[WC] YScO3 (P21/m), (010) surface plane, 3.7 Å film: valence band maximum below the vacuum level = 4.99 eV